According to r2SCAN with HSE06 band edges, Se on O's site in Ag5(PO4)Se (P4/nmm) (in the growth that favours it most) has a formation energy with Fermi level at valence band top (charge 0) of 1.69 eV.

According to r2SCAN with HSE06 band edges, Ca vacancy in antiperovskite Ca3SnO (Pm-3m) (in the growth that favours it most) has a formation energy with Fermi level at valence band top (charge 0) of 0.82 eV, a formation energy with Fermi level at valence band top (charge -1) of 0.83 eV and a formation energy with Fermi level at valence band top (charge -2) of 0.84 eV.

According to r2SCAN with HSE06 band edges, Li on Ca's site in Ba3CaSi2 (Ibam) (in the growth that favours it most) has a formation energy with Fermi level in mid gap of 0.42 eV.

At the r2SCAN level, the complex formed by an O-site vacancy and a substitutional Li impurity at the Mg site in B1 MgO shows a lowest energy found relative to the nearest pair (charge +1, 3.64 Å apart) of 0.68 eV and a lowest energy found relative to the nearest pair (charge +1, 4.7 Å apart) of 0.62 eV.

At the r2SCAN level, a neutral Ca-site vacancy in rankinite (Ca3Si2O7) (4e site (0.29, 0.56, 0.01), under Ca-rich conditions) shows a unrelaxed formation energy of 11.29 eV.

At the r2SCAN+rVV10 level, the (10-11) surface plane of cesium niobium bromide (Cs3Nb2Br9) (P6_3/mmc) (Br-terminated, with Cs beneath, from the bulk band edges) shows an ionization potential of 4.44 eV.

According to r2SCAN with HSE06 band edges, interstitial H in yavapaiite-type BaGe(PO4)2 (C2/m) has a transition level above valence band (+1/-1) of 4.58 eV and a transition level below conduction band (+1/-1) of 1.96 eV.

At the r2SCAN+rVV10 with HSE06 band edges level, Te on Sb's site in InSb2S4Cl (C2/m) (site 4i at 0.2 0 0.1) shows a transition level above valence band (+1/-1) of 1.48 eV and a transition level below conduction band (+1/-1) of 0.72 eV.

At the r2SCAN level, a self-trapped electron in BiCu3S3 (P212121) (remark: no self-trapped carrier was found) shows a trapping energy of 0.00 eV.

According to r2SCAN with HSE06 band edges, interstitial H in Al2Ag2Se3S (C2) (growth conditions most conducive to defect formation) has a formation energy with Fermi level in mid gap of 1.67 eV.

According to r2SCAN, the (101) surface plane of T′-phase CuNd2O4 (CuO-terminated, with O beneath, from the bulk band edges) (remark: 4f levels left out) has an electron affinity of 5.52 eV.

According to r2SCAN with HSE06 band edges, a substitutional F impurity at the O site in potassium tin oxide (K4SnO4) (P-1) (most favourable growth environment for this defect, position 2i, (x, y, z) = (0.03, 0.8, 0.88)) (remark: further charges may be stable) has a formation energy with Fermi level at valence band top (charge +1) of -1.57 eV, a formation energy with Fermi level at valence band top (charge 0) of 1.62 eV and a formation energy with Fermi level at valence band top (charge -1) of 4.75 eV.

At the DD-RSH-CAM level, the Se self-interstitial in Sc2SeS2 (Immm) (remark: further charges may be stable) shows a transition level above valence band (0/-1) of 2.25 eV, a transition level below conduction band (0/-1) of 0.20 eV, a transition level above valence band (-1/-2) of 2.38 eV and a transition level below conduction band (-1/-2) of 0.07 eV.

At the r2SCAN level, the (100) surface plane of calcium palladium fluoride (CaPd2F11) (I4/mcm) (F-terminated, with 2 F and Pd beneath) (remark: The work function lies outside the usual range, so it may be wrong) shows an outer atoms move out from slab middle (F) of 0.07 Å.

At the r2SCAN with HSE06 band edges level, Zr on Zn's site in Bi2ZnZrO6 (R3) (remark: further charges may be stable) shows a zero phonon line (hole capture at charge 0) of 3.04 eV, a relaxation energy (hole capture at charge 0) of 0.72 eV, a mean phonon energy (hole capture at charge 0) of 46 meV, a lower bound on the Huang Rhys factor (hole capture at charge 0) of 15.7, a classical barrier to nonradiative capture (hole capture at charge 0) of 1.87 eV and an emission peak if radiative (hole capture at charge 0) of 2.32 eV.

According to r2SCAN with HSE06 band edges, a Zn antisite on the Ge site in chalcopyrite ZnGeP2 (growth conditions most conducive to defect formation) has a formation energy with Fermi level in mid gap of 0.38 eV.

According to r2SCAN with HSE06 band edges, a substitutional Ho impurity at the Cu site in AlCuTeS (Cc) has an emission width at 300 K (electron capture at charge +2) of 0.40 eV.

According to HSE06, the complex formed by interstitial H and C at a substitutional site in diamond cubic Si has a net spin moment (charge +1) of 0 μB, a net spin moment (charge 0) of 1 μB and a net spin moment (charge -1) of 0 μB.

At the r2SCAN level, the (100) surface plane of lanthanum copper germanide (La2CuGe6) (Amm2) (La2Ge2-terminated, with CuGe4 beneath) shows a work function of 3.20 eV.

According to r2SCAN with HSE06 band edges, Be on Mg's site in MgBeSe2 (I-42d) has a unpaired electrons (charge +1) of 1 and a unpaired electrons (charge 0) of 0.00.

At the r2SCAN level, a single zirconium impurity atom in iridium silicide (Ir3Si) (I4/mcm) (remark: it replaces Si; with a chemical potential of -1.7 eV for the replaced atom) shows a heat of solution from its element of -1.60 eV.

According to HSE06, F on O's site in ErMoO4F (P21/c) (site 4e at 0.31 0.22 0.29) (remark: 4f levels left out) has a transition level above valence band (+1/0) of 3.77 eV and a transition level below conduction band (+1/0) of 1.47 eV.

At the r2SCAN with HSE06 band edges level, a Mg-site vacancy in kesterite SnMgCu2Se4 (remark: further charges may be stable) shows a unpaired electrons (charge 0) of 0.00, a unpaired electrons (charge -1) of 1 and a unpaired electrons (charge -2) of 0.00.

At the r2SCAN with HSE06 band edges level, a substitutional B impurity at the C site in 10H-SiC (P3m1) (site at 0 0 0.48, multiplicity 1, Wyckoff letter a) shows an emission width at 300 K (electron capture at charge 0) of 0.44 eV.

According to r2SCAN+U, the (103) surface of SrLaCoO4 (I4mm) (ending in O over 0.5 O (out of 2 O) and La and, on the other side, ending in 1.5 O (out of 2 O) over Sr) has a mean surface energy of 1.67 J/m² and a mean tensile surface stress averaged over directions of -0.6 N/m.

At the HSE06 level, a substitutional N impurity at the O site in AgSnO5P (C2/c) (crystallographic site 8f, atomic coordinates (0.09, 0.22, 0.63)) shows a transition level above valence band (0/-1) of 1.39 eV and a transition level below conduction band (0/-1) of 1.80 eV.

At the r2SCAN level, the (011) surface plane of calcium lanthanum cobalt germanide (CaLaCo2Ge4) (Amm2) (La-terminated, with Ge beneath and, on the other side, Ca-terminated, with Ge beneath) shows a mean surface energy of 1.06 J/m² and a mean tensile surface stress averaged over directions of 1.0 N/m.

According to r2SCAN with HSE06 band edges, a Cd-site vacancy in SnCd2GeP4 (I-4) (multiplicity 2, Wyckoff letter c, fractional position 0, 0.5, 0.25) (remark: further charges may be stable) has a unpaired electrons (charge +2) of 0.00, a unpaired electrons (charge +1) of 1 and a unpaired electrons (charge -2) of 0.00.

According to HSE06, the (001) surface of Ca2InNbO6 (P21/c) (ending in 2 O over InNb, from the bulk band edges) has an electron affinity of 2.23 eV.

According to HSE06, the (001) surface plane of Sn2Be2As3P (C2) (As-terminated, with Sn beneath, from the bulk band edges) has an ionization potential of 4.86 eV.

According to HSE06, the (10-11) surface plane of CaMg3C4O12 (R32) (O-terminated, with O and C beneath, from the bulk band edges) has an ionization potential of 7.98 eV.

According to r2SCAN, the (011) surface of Sc3Mg4Al (Immm) (ending in half a plane of Sc over Mg, Mg, Sc and Al) has an outer atoms move out from slab middle (Sc) of -0.27 Å.